DFT results

[r2SCAN] SrSc₂MgAu₄ in #166: magnitude of the Sc quadrupole coupling constant = 19.4 MHz, maximum scandium nuclear quadrupole resonance (NQR) frequency = 4.15 MHz, main component Vzz of the EFG tensor at Mg = 0.23 ×10²¹ V/m², EFG asymmetry parameter η at the Mg site = 0.00, magnitude of the Mg quadrupole coupling constant = 1.10 MHz, maximum magnesium nuclear quadrupole resonance (NQR) frequency = 0.329 MHz
[r²SCAN+rVV10] La₂NiBi₄ in #115: main component Vzz of the EFG tensor at La = -1.42 ×10²¹ V/m², EFG asymmetry parameter η at the La site = 0.17, magnitude of the La quadrupole coupling constant = 7.08 MHz, maximum lanthanum nuclear quadrupole resonance (NQR) frequency = 1.51 MHz, main component Vzz of the EFG tensor at Ni = 0.73 ×10²¹ V/m², EFG asymmetry parameter η at the Ni site = 0.00
[r2SCAN] SrZnSi in #194: wavelength of the dip in reflectivity = 410 nm, reflectivity at the dip wavelength = 32 %
[r²SCAN+rVV10] CuSb₂F₈ in #12: volume per atom = 15.0 Å³/atom
[r²SCAN+rVV10] Tl₃NdSm₂S₆ in #12 (remark: 4f levels left out): computed direct gap Eg^dir = 2.30 eV, computed SOC-corrected band gap = 1.75 eV, computed direct gap Eg,dir with spin-orbit coupling included = 2.13 eV
[r2SCAN] Sr₂Al₃Ge₄ in #64: volume per atom = 21.2 Å³/atom
[r²SCAN shifted to the HSE06 gap] Cs₆PoO₆ in #148: long-wavelength refractive index = 1.89, high-frequency dielectric constant ε∞ = 3.57, real part of the complex refractive index at 589 nm = 1.96, optical anisotropy Δn in the long-wavelength limit = 0.009, birefringence at 589 nm = 0.012, optical absorption edge at 1 μm⁻¹ (direct transitions only) = 3.13 eV
[r2SCAN] Ag₂S (silver sulfide) in #129: n-type DOS effective mass = 0.27 mₑ, CB effective density of states at 300 K = 3.4e+18 cm^-3, energy of the next conduction band above the lowest one = 0.89 eV, valence-band hole effective mass = 0.50 mₑ, hole density-of-states effective mass = 0.87 mₑ, VB effective density of states at 300 K = 2e+19 cm^-3 [experiment: Ag2S (β): hole mass = 0.23 m_e]
[r²SCAN+rVV10] C₁₂H₈N₂O₆S in #31: ΔE_hull = 472 meV/atom, cohesive energy = 5.01 eV per atom, D_calc = 1.70 g/cm^3
[r2SCAN] CrFe₂Ni in #139: ε2^inter(0.5 eV) = 14, ε2^inter(0.75 eV) = 11, ε2^inter(1 eV) = 20, ε2^inter(1.25 eV) = 30, ε2^inter(1.5 eV) = 38, ε2^inter(2 eV) = 33
[r2SCAN] TiCo₃Zn₂ in #65: Ti 3d orbital occupancy per atom = 3.0, mean energy of the filled titanium 3d states measured from the Fermi level = -2.12 eV, Co 3d orbital occupancy per atom = 8.0, mean energy of the filled cobalt 3d states measured from the Fermi level = -1.91 eV, Zn 3d orbital occupancy per atom = 9.9, mean energy of the filled zinc 3d states measured from the Fermi level = -7.16 eV
[r2SCAN] Ni13Pt3 in Amm2: magnetic polarization J = 0.69 T, spin polarisation at the Fermi level = -76 %
[r2SCAN] Ca₂AuGa₇ in #115: unscreened free-electron (Drude) plasma energy = 5.00 eV, minimum Drude plasma frequency over polarization directions = 2.48 eV, lowest plasmon energy ħω_pl = 13.30 eV, solar absorptance at zero transmittance = 37 %, visible transmittance T_vis at a film thickness of 10 nm = 15 %, hyperbolic bandwidth = 0.00 eV
[r²SCAN with spin–orbit coupling] BaSn₂S₄ in #62: magnitude of the valence-band spin splitting = 0.00 meV, valence-band spin-splitting constant = 0.00 eV Å, SOC-induced conduction-band spin splitting = 0.00 meV, conduction band spin splitting parameter αc = 0.00 eV Å
[r2SCAN] Ta₂W₃Mo₂ in #166: volume per atom = 16.3 Å³/atom
[r2SCAN] Zr₅Si₃P in #193: volume per atom = 18.3 Å³/atom
[r²SCAN+rVV10] CsKBaCdBi₂ in #26: Ba 5d partial density of states at the Fermi level per eV per Ba atom = 0.002, Cd 4d partial density of states at the Fermi level per eV per Cd atom = 0.00, Bi 6s partial density of states at the Fermi level per eV per Bi atom = 0.00, Bi 6p partial density of states at the Fermi level per eV per Bi atom = 0.021
[r2SCAN] Fe₂Ni₅ in #15 (remark: metallic, and in good metals electrons carry most of the heat): ratio of bulk to shear moduli (K/G) = 2.53, longitudinal speed of sound = 5.88 km s⁻¹, transverse wave speed cT = 3.00 km s⁻¹, average sound velocity = 3.36 km s⁻¹, θ_Debye = 450 K, theoretical minimum κL = 1.3 W/mK
[r²SCAN+rVV10] Rb₂CuAuS₂ in #12: hole effective mass along the c axis = 0.17 mₑ, mh* along b = 12 mₑ, effective hole mass parallel to a = 32 mₑ
[r²SCAN+rVV10] LaSnBi in Cmcm: ε2^inter(3 eV) = 15, ε2^inter(5 eV) = 8.8
[r2SCAN] Sc3PSe2 in Immm: Sc 3d partial density of states at the Fermi level per eV per Sc atom = 0.75, P 3p partial density of states at the Fermi level per eV per P atom = 0.047, Se 4p partial density of states at the Fermi level per eV per Se atom = 0.058
[r2SCAN] CaCu₈Zn₄ in #139: reflectance at 450 nm = 64 %, reflectance at 550 nm = 73 %, reflectance at 633 nm = 79 %, reflectance at 650 nm = 80 %
[r2SCAN] LaAg₅ in #191: main component Vzz of the EFG tensor at La = -1.52 ×10²¹ V/m², EFG asymmetry parameter η at the La site = 0.00, magnitude of the La quadrupole coupling constant = 7.57 MHz, maximum lanthanum nuclear quadrupole resonance (NQR) frequency = 1.62 MHz
[r2SCAN] Hf₂Ni₂Sn in #136: ε2^inter(3 eV) = 17, ε2^inter(5 eV) = 10